Crystal	Space group	Theory	Result
molybdenum cobalt nickel silicide Mo$_{2}$CoNiSi$_{2}$	F$\bar{4}$3m	PBEsol	formation enthalpy -0.13 eV atom⁻¹
VHf2Pt2S10	P-3m1	MACE-MPA-0+D3(BJ) (machine-learned potential)	second-order elastic constant C$_{44}$ 15.77 GPa; Poisson's ratio (Hill) 0.239